Calculated properties

Pb3Si (P3m1, no. 156)
functional: PBEsol
enthalpy of formation: 0.44 eV/atom

CsAgO (I4/mmm), started as I4/mmm
functional: SevenNet-l3i5 (machine-learned potential)
enthalpy of formation: -0.78 eV/atom

Pb4S2SeTe (P2/m, no. 10)
functional: optB88-vdW
enthalpy of formation: -0.64 eV/atom

NbIrSi (Pnma, no. 62)
functional: PBEsol
enthalpy of formation: -0.92 eV/atom

IrNi3Cu2Al4 (P3m1, no. 156)
functional: AM05
enthalpy of formation: -0.36 eV/atom

Pb2SiGe3 (Cm)
functional: r²SCAN
remark: doubtful: it includes the strain energy of another functional's geometry
enthalpy of formation: 0.25 eV/atom

IrCo2Ni (P3m1, no. 156)
functional: MACE-MPA-0 (machine-learned potential)
enthalpy of formation: 0.06 eV/atom

InP2N3 (Cm, no. 8)
functional: PBE
enthalpy of formation: -0.17 eV/atom

LaScGe (I4/mmm, no. 139)
functional: PBE
enthalpy of formation: -0.71 eV/atom

NaAgB2C2 (P-3m1, no. 164)
functional: PBEsol
enthalpy of formation: 0.20 eV/atom

Pb2SnTiO6 (P4mm, no. 99)
functional: MACE-MPA-0 (machine-learned potential)
enthalpy of formation: -2.00 eV/atom

Ag2HgSiTe4 (I-42m, no. 121)
functional: MACE-MPA-0+D3(BJ) (machine-learned potential)
enthalpy of formation: -0.04 eV/atom

Li2FCl (P4/mmm)
functional: PBEsol
enthalpy of formation: -2.25 eV/atom

ordered As2Se0.5S0.5 (P3m1, no. 156)
functional: r2SCAN+rVV10
remark: doubtful: it includes the strain energy of another functional's geometry
enthalpy of formation: -0.02 eV/atom

Ir2AlSi2 (P-3m1, no. 164)
functional: TPSS
remark: doubtful: it includes the strain energy of another functional's geometry
enthalpy of formation: -0.58 eV/atom

Sn4SiGeP8 (Pm, no. 6)
functional: PBE
enthalpy of formation: 0.19 eV/atom

ZrTaSe2Te2 (Cm, no. 8)
functional: PBE+D3(BJ)
enthalpy of formation: -0.79 eV/atom

ordered ZnSe0.25Te0.75 (R3m, no. 160)
functional: PET-OMAD-S (machine-learned potential)
enthalpy of formation: -0.45 eV/atom

stannite Cu2ZnGeTe4
functional: r²SCAN
enthalpy of formation: -0.24 eV/atom

V2CrO3F6 (Cc)
functional: PBE+U
enthalpy of formation: -2.78 eV/atom

patronite VS4 (C2/c)
functional: LDA
enthalpy of formation: -0.80 eV/atom

SnPbSi2O8 (Pmmm)
functional: r2SCAN+rVV10
remark: doubtful: it includes the strain energy of another functional's geometry
enthalpy of formation: -2.07 eV/atom

α-MnTe (P63/mmc), spins ferromagnetic
functional: PBE
remark: doubtful
enthalpy of formation: -0.09 eV/atom
measured: MnTe (NiAs type, P63/mmc): formation enthalpy -111.3 kJ/mol

In3BAs4 (Pm, no. 6)
functional: PBE
enthalpy of formation: 0.02 eV/atom